Q: What does transition-state theory on r2SCAN+rVV10 give for WCl5 adsorbed on a full inhibitor layer of butanethiol (bound by BuSH → C4H9S* + ½ H2; 5.6 per nm²) on bare TiN(100) (1.78 nm² cell) (remark: not checked against measurements; the reference layer relaxed to a lower form; with estimated vibrations)?
A: The Arrhenius activation energy Ea,des for desorption of the intact molecule, T = 400 °C is 0.51 eV, the lg(A/s⁻¹) for desorption of the undissociated molecule, T = 400 °C is 17.0, the decadic logarithm of the molecular desorption rate constant in s⁻¹ at 250 °C is 12.0 and the decadic logarithm of the molecular desorption rate constant in s⁻¹ at 400 °C is 13.1.

Task: estimate the transition-state theory on ωB97M-V//r2SCAN+rVV10 result for bis(tert-butylimido)bis(dimethylamido)molybdenum adsorbed on a full inhibitor layer of acetic acid (bound by AcOH + OH* → C2H3O2* + H2O; 3.4 per nm²), less one molecule per cell, on amorphous SiO2 with 4.1 OH per nm² (1.45 nm² cell) (remark: not checked against measurements; one patch of a glass that a learned potential made; the slab has a lower form; with estimated vibrations).
Answer: Arrhenius activation energy Ea,des for desorption of the intact molecule, T = 250 °C 0.95 eV, decadic logarithm of the molecular desorption rate constant in s⁻¹ at 150 °C 8.4, decadic logarithm of the molecular desorption rate constant in s⁻¹ at 250 °C 10.6 and decadic logarithm of the molecular desorption rate constant in s⁻¹ at 350 °C 12.0

Q: What does transition-state theory on rev-vdW-DF2//r2SCAN+rVV10 give for FC6H4NH2 adsorbed on amorphous Si₃N₄ with surface densities of 4.3 NH₂ and 4.3 NH per nm² (cell footprint 1.16 nm²) (remark: not checked against measurements; one patch of a glass that a learned potential made; the reference surface relaxed to a lower form; the slab has a lower form)?
A: The Arrhenius activation energy Ea,des for desorption of the intact molecule, T = 250 °C is 0.73 eV, the decadic logarithm of the molecular desorption rate constant in s⁻¹ at 150 °C is 8.9, the decadic logarithm of the molecular desorption rate constant in s⁻¹ at 250 °C is 10.5, the decadic logarithm of the molecular desorption rate constant in s⁻¹ at 350 °C is 11.7 and the decadic logarithm of the molecular desorption rate constant in s⁻¹ at 450 °C is 12.4.

Task: estimate the transition-state theory on optB88-vdW//r2SCAN+rVV10 result for CF3COOH adsorbed on Ru(0001) (clean surface) (cell footprint 1.01 nm²) (remark: not checked against measurements).
Answer: Arrhenius activation energy Ea,des for desorption of the intact molecule, T = 250 °C 1.07 eV, decadic logarithm of the molecular desorption rate constant in s⁻¹ at 150 °C 5.5, decadic logarithm of the molecular desorption rate constant in s⁻¹ at 250 °C 7.9, decadic logarithm of the molecular desorption rate constant in s⁻¹ at 350 °C 9.6 and decadic logarithm of the molecular desorption rate constant in s⁻¹ at 450 °C 10.7

Task: estimate the transition-state theory on rev-vdW-DF2//r2SCAN+rVV10 result for tetrakis(dimethylamido)hafnium adsorbed on a full inhibitor layer of trimethoxy(propyl)silane (bound by Si(nPr)(OMe)3 → SiC5H13O2* + CH2O* + ½ H2; 2.0 per nm²), less one molecule per cell, on W(110) (clean surface) (cell footprint 1.48 nm²) (remark: not checked against measurements; the reference layer relaxed to a lower form; with estimated vibrations).
Answer: Arrhenius activation energy Ea,des for desorption of the intact molecule, T = 250 °C 1.63 eV, decadic logarithm of the molecular desorption rate constant in s⁻¹ at 150 °C 4.2, decadic logarithm of the molecular desorption rate constant in s⁻¹ at 250 °C 8.0 and decadic logarithm of the molecular desorption rate constant in s⁻¹ at 350 °C 10.5

Task: estimate the transition-state theory on r2SCAN+rVV10 result for Mo(CO)6 adsorbed on a full inhibitor layer of butylamine (bound by BuNH2 + OH* → C4H10N* + H2O; 3.6 per nm²) on amorphous Al₂O₃ surface with an OH density of 7.2 nm⁻² (cell footprint 1.11 nm²) (remark: not checked against measurements; one patch of a glass that a learned potential made; the slab has a lower form; with estimated vibrations).
Answer: Arrhenius activation energy Ea,des for desorption of the intact molecule, T = 250 °C 0.43 eV, lg(A/s⁻¹) for desorption of the undissociated molecule, T = 250 °C 16.4, decadic logarithm of the molecular desorption rate constant in s⁻¹ at 150 °C 11.2, decadic logarithm of the molecular desorption rate constant in s⁻¹ at 250 °C 12.3 and decadic logarithm of the molecular desorption rate constant in s⁻¹ at 350 °C 12.9

Task: estimate the transition-state theory on optB88-vdW//r2SCAN+rVV10 result for MoCl5 adsorbed on a full inhibitor layer of butanal (bound by butanal → C4H7O* + H*; 3.8 per nm²) on bare C54 TiSi₂(001) surface (cell footprint 1.57 nm²) (remark: not checked against measurements; the inhibitors move aside, over an unknown barrier; the slab has a lower form; with estimated vibrations).
Answer: Arrhenius activation energy Ea,des for desorption of the intact molecule, T = 400 °C 2.50 eV, decadic logarithm of the molecular desorption rate constant in s⁻¹ at 250 °C -4.7, decadic logarithm of the molecular desorption rate constant in s⁻¹ at 400 °C 0.7 and decadic logarithm of the molecular desorption rate constant in s⁻¹ at 550 °C 4.1

Q: What does transition-state theory on r2SCAN+rVV10 give for HfI4 adsorbed on a full inhibitor layer of bis(dimethylamino)dimethylsilane (bound by SiMe2(NMe2)2 + H* → SiC4H12N* + C2H7N; 1.7 per nm²), less one molecule per cell, on amorphous HfO₂ surface with an OH density of 6.7 nm⁻² (cell footprint 1.19 nm²) (remark: not checked against measurements; one patch of a glass that a learned potential made; with estimated vibrations)?
A: The Arrhenius activation energy Ea,des for desorption of the intact molecule, T = 250 °C is 1.26 eV, the lg(A/s⁻¹) for desorption of the undissociated molecule, T = 250 °C is 19.2, the decadic logarithm of the molecular desorption rate constant in s⁻¹ at 150 °C is 4.2, the decadic logarithm of the molecular desorption rate constant in s⁻¹ at 250 °C is 7.1 and the decadic logarithm of the molecular desorption rate constant in s⁻¹ at 350 °C is 9.0.

Q: What does transition-state theory on optB88-vdW//r2SCAN+rVV10 give for MoCl5 adsorbed on Co(0001) (clean surface) (cell footprint 0.84 nm²) (remark: not checked against measurements; the adsorbed molecule has a nearly broken bond)?
A: The Arrhenius activation energy Ea,des for desorption of the intact molecule, T = 250 °C is 3.80 eV, the decadic logarithm of the molecular desorption rate constant in s⁻¹ at 150 °C is -27.8, the decadic logarithm of the molecular desorption rate constant in s⁻¹ at 250 °C is -19.2, the decadic logarithm of the molecular desorption rate constant in s⁻¹ at 350 °C is -13.3 and the decadic logarithm of the molecular desorption rate constant in s⁻¹ at 450 °C is -9.1.

Task: estimate the transition-state theory on HSE06-D3(BJ)//r2SCAN+rVV10 result for pyridine adsorbed on amorphous WO₃ with 4.1 OH/nm² (model of the native oxide on W) (cell footprint 1.46 nm²) (remark: not checked against measurements; one patch of a glass that a learned potential made).
Answer: Arrhenius activation energy Ea,des for desorption of the intact molecule, T = 250 °C 1.08 eV, decadic logarithm of the molecular desorption rate constant in s⁻¹ at 150 °C 4.4, decadic logarithm of the molecular desorption rate constant in s⁻¹ at 250 °C 6.9, decadic logarithm of the molecular desorption rate constant in s⁻¹ at 350 °C 8.5 and decadic logarithm of the molecular desorption rate constant in s⁻¹ at 450 °C 9.7

Task: estimate the transition-state theory on r2SCAN+rVV10 result for tricarbonyl(1,3-cyclohexadiene)ruthenium adsorbed on Cu2O(100) with 5.6 bridging OH per nm² (a model of copper's native oxide) (1.43 nm² cell) (remark: not checked against measurements).
Answer: Arrhenius activation energy Ea,des for desorption of the intact molecule, T = 250 °C 0.68 eV, lg(A/s⁻¹) for desorption of the undissociated molecule, T = 250 °C 17.7, decadic logarithm of the molecular desorption rate constant in s⁻¹ at 150 °C 9.6, decadic logarithm of the molecular desorption rate constant in s⁻¹ at 250 °C 11.2, decadic logarithm of the molecular desorption rate constant in s⁻¹ at 350 °C 12.2 and decadic logarithm of the molecular desorption rate constant in s⁻¹ at 450 °C 12.9

Task: estimate the transition-state theory on HSE06-D3(BJ)//r2SCAN+rVV10 result for bis(ethylcyclopentadienyl)ruthenium adsorbed on a full inhibitor layer of acetic acid (bound by AcOH + OH* → C2H3O2* + H2O; 4.1 per nm²), less one molecule per cell, on amorphous TiO₂ surface with an OH density of 4.1 nm⁻² (cell footprint 1.46 nm²) (remark: not checked against measurements; one patch of a glass that a learned potential made; with estimated vibrations).
Answer: Arrhenius activation energy Ea,des for desorption of the intact molecule, T = 250 °C 1.16 eV, decadic logarithm of the molecular desorption rate constant in s⁻¹ at 150 °C 4.4, decadic logarithm of the molecular desorption rate constant in s⁻¹ at 250 °C 7.1 and decadic logarithm of the molecular desorption rate constant in s⁻¹ at 350 °C 8.8

Q: What does transition-state theory on optB88-vdW//r2SCAN+rVV10 give for MoCl5 adsorbed on a full inhibitor layer of pentanenitrile (bound by BuCN → C5H8N* + ½ H2; 2.6 per nm²), less one molecule per cell, on bare Mo(110) (1.54 nm² cell) (remark: not checked against measurements; with estimated vibrations)?
A: The Arrhenius activation energy Ea,des for desorption of the intact molecule, T = 400 °C is 5.32 eV, the decadic logarithm of the molecular desorption rate constant in s⁻¹ at 250 °C is -33.3, the decadic logarithm of the molecular desorption rate constant in s⁻¹ at 400 °C is -21.8 and the decadic logarithm of the molecular desorption rate constant in s⁻¹ at 550 °C is -14.5.